PET-OMat-S (machine-learned potential) run on AuRhPt₂Ba₂B₄ (No. 21) finished: volume = 18.4 Å³ per atom
SCAN+rVV10 run on Re₂NiO₈ (No. 164), +2% biaxial strain in the (0001) plane finished: magnetization M = 0.18 μ_B/atom
HSE06 run on HfIrAu2 (P4/mmm) (remark: doubtful: it includes the strain energy of another functional's geometry) finished: E_form = -0.41 eV atom⁻¹
PBEsol run on Ga₂Gd₆CO (No. 225) finished: density of states within about 0.4 eV of the Fermi energy = 0.810 states/eV per atom, DOS spin polarization near EF = -52.52 %, polycrystalline shear modulus in the Voigt-Reuss-Hill approximation = 55.19 GPa, Young's modulus (Voigt–Reuss–Hill average) = 135.4 GPa, highest Gamma-point phonon wavenumber of the calculated cell = 469.1 cm⁻¹, largest on-site spin moment = 6.932 μ_B
PBEsol on HSE06 bands + spin-orbit coupling run on AlB3N4 (Pm), -0.5% uniaxial strain along [001] finished: 300 K electron mobility averaged over x, y and z = 96.39 cm²/(V s), electron mobility along the stress direction at 300 K = 67.80 cm²/(V s), electron mobility μe at 300 K averaged over directions normal to the stress axis = 110.7 cm²/(V s), one-third of the trace of the hole mobility tensor at 300 K = 33.93 cm²/(V s), hole mobility parallel to the applied stress at 300 K = 36.65 cm²/(V s), average hole mobility perpendicular to the stress at 300 K = 32.57 cm²/(V s)
HSE06 run on CuAl₂Mo (No. 123) finished: calculated bandgap = 0.00 eV
PET-MAD-S 1.6 (machine-learned potential) run on BiTe₃ (No. 123) finished: volume = 33.1 Å³ per atom
r2SCAN run on LaLi₂AgP₂ (No. 164), -3% uniaxial strain along [0001] finished: strain-induced change in total energy = 6.335 meV atom⁻¹, uniaxial tensile stress (negative in compression) = -3.732 GPa
r2SCAN run on InMg₂ (No. 189) finished: E_form = -0.13 eV atom⁻¹
TM run on PdCd3 (Fmmm) finished: density of states within about 0.4 eV of the Fermi energy = 0.298 states/eV per atom
HSE06 run on AuPtY₂ (No. 123) finished: second-order elastic constant C44 = 35.14 GPa, Poisson's ratio νH in the Hill approximation = 0.333, vL (polycrystal) = 3.787 km s⁻¹, aggregate shear-wave velocity VS = 1.897 km s⁻¹, θD from elastic constants = 225.6 K
r2SCAN+D3(BJ) run on ScI₃ (No. 148), +3% biaxial strain in the (0001) plane finished: lattice strain Δd/d0 of the (0001) planes = -1.014 %